* P diffusing along a symmetric Σ5 (210)[001] tilt boundary in BCC molybdenum: DFT (r2SCAN) (remark: this method missed its lab check) energy of the substitutional P above the most stable state of P there 0.00 eV, energy of the pair of substitutional P and a vacancy on Mo sites above the most stable state of P there 1.43 eV